First-principles data

BaLa₃ (No. 123) was studied in DFT (r2SCAN), where its CIELAB lightness equals 84, its CIELAB a* equals 0.00, its CIELAB b* (+ yellow, − blue) equals -1 and its C* (CIELAB color) equals 1.